crystal & symmetry & system & theory & net p spin on the atom (in its PAW sphere) [electrons] \\
\hline
alpha-quartz SiO2 & P3221 & C on O's site, charge 0, spin 1, about C1 symmetry, nucleus: O with 2 Si at 1.61 to 1.62 Å, 2.78 Å from the atom with the most spin & DFT-HSE06 & 0.027 \\